Computed values

At the r2SCAN level, MgCdGe2O4 in Pm (remark: doubtful) shows a mean electron mass of 0.54 m_e.
According to HSEsol, LiSbSe2 in Cmme, No. 67 has a computed band gap of 0.00 eV.
According to BLYP, Co6MgSi4Ge2 in P3m1, No. 156 (-1% biaxial strain in the (0001) plane) has a density of states within about 0.4 eV of the Fermi level of 0.491 states/eV per atom.
At the PBE level, AlGa3P3As in Cm, No. 8 (+3% biaxial strain in the (010) plane) shows a hole mass (harmonic mean over directions) of 0.152 m_e, an energy relative to the unstrained cell of 19.16 meV/atom and a mean in-plane stress, positive in tension of 4.511 GPa.
According to PBE+D3(BJ), a sheet of Pb3CaI8 (+1.5% biaxial strain in its plane) has an electron affinity of 3.85 eV.
According to LDA, NbTaP2 in P-6, No. 174 has a density of states within about 0.4 eV of the Fermi level of 0.404 states/eV per atom.
At the SevenNet-0 (machine-learned potential) level, CoAl in R-3m shows a volume of 12.8 Å³/atom.
At the HSE06@PBE level, a sheet of Sb2S3 (+0.8% uniaxial strain along a shortest lattice vector) shows a computed band gap of 1.19 eV.
According to PBEsol, Ni5Pt4Fe2Mn in Pmm2, No. 25 (+3% uniaxial strain along [100], other dimensions held) has a computed band gap of 0.00 eV.
According to r2SCAN, Zr2CaBaO6 in P4/mmm, No. 123 has a computed band gap of 3.81 eV.
At the PET-MAD-S 1.6 (machine-learned potential) level, ZrHfSi2 in P4/mmm, No. 123 shows a volume of 19.1 Å³/atom.
According to PW91, a sheet of PtSe2 has a mean electron mass of 0.28 m_e.
At the PBEsol level, CdPbSe2 in P3m1, No. 156 shows a lattice constant a of 4.313 Å, a lattice constant c of 8.097 Å, a density of 6.079 g/cm³ and a mean distance to the nearest neighbour of 2.699 Å.
According to PET-OMat-S+D3(BJ) (machine-learned potential), Cs2PbZnBr6 in I4/m (remark: without LO-TO splitting) has a top optical phonon of 171 cm-1.
According to r²SCAN+rVV10, Pb3Zr2TiO9 in Pm has a computed smallest direct gap of 3.156 eV.
According to BLYP, 8H-SiC in P63mc, No. 186 (+3% biaxial strain in the (0001) plane, other dimensions held) has an energy relative to the unstrained cell of 30.21 meV/atom and a mean in-plane stress, positive in tension of 14.25 GPa.